DFT-r2SCAN predicts that Ca₂RhAg in #225 has an avg. Bader charge (Ca) of 1.30 e, an avg. Bader charge (Rh) of -1.64 e and an avg. Bader charge (Ag) of -0.96 e.
DFT-r2SCAN predicts that LiTiCoSi in #216 has an avg. Bader charge (Li) of 0.81 e, an avg. Bader charge (Ti) of 1.27 e, an avg. Bader charge (Co) of -1.22 e and an avg. Bader charge (Si) of -0.86 e.
r2SCAN+U gives rhombohedral CoZrF₆ in #148 an avg. Bader charge (Co) of 1.61 e, an avg. Bader charge (Zr) of 2.91 e and an avg. Bader charge (F) of -0.75 e.
DFT-r2SCAN gives Mg₂Pd₉Sb in #123 an avg. Bader charge (Mg) of 1.62 e, an avg. Bader charge (Pd) of -0.44 e and an avg. Bader charge (Sb) of 0.70 e.
r2SCAN+rVV10 gives Ra(OH)2·H2O in Pmc21 an avg. Bader charge (Ra) of 1.67 e, an avg. Bader charge (O) of -1.33 e and an avg. Bader charge (H) of 0.58 e.
r2SCAN+rVV10 predicts that C6H10F6N2Si in P2/c has an avg. Bader charge (N) of -1.18 e, an avg. Bader charge (H) of 0.36 e, an avg. Bader charge (Si) of 3.41 e, an avg. Bader charge (C) of 0.10 e and an avg. Bader charge (F) of -0.86 e.
DFT-r2SCAN gives BaMg₄Ag₂ in #166 an avg. Bader charge (Ba) of 1.21 e, an avg. Bader charge (Mg) of 1.19 e and an avg. Bader charge (Ag) of -2.99 e.
DFT-r2SCAN gives ScZr2Mn9 in C2 an avg. Bader charge (Sc) of 1.56 e, an avg. Bader charge (Zr) of 1.23 e and an avg. Bader charge (Mn) of -0.45 e.
DFT-r2SCAN predicts that La₂PtCu in #11 has an avg. Bader charge (La) of 1.36 e, an avg. Bader charge (Pt) of -1.80 e and an avg. Bader charge (Cu) of -0.92 e.
DFT-r2SCAN gives RbAgGeF6 in P312 an avg. Bader charge (Rb) of 0.94 e, an avg. Bader charge (Ag) of 0.80 e, an avg. Bader charge (Ge) of 2.79 e and an avg. Bader charge (F) of -0.76 e.
DFT-r2SCAN predicts that LiGa(SeO4)2 in C2/m has an avg. Bader charge (Li) of 0.92 e, an avg. Bader charge (Ga) of 2.10 e, an avg. Bader charge (Se) of 3.01 e and an avg. Bader charge (O) of -1.13 e.
r2SCAN+rVV10 predicts that Cs₄SrCa₃Br₁₂ in #229 has an avg. Bader charge (Cs) of 0.88 e, an avg. Bader charge (Sr) of 1.56 e, an avg. Bader charge (Ca) of 1.55 e and an avg. Bader charge (Br) of -0.81 e.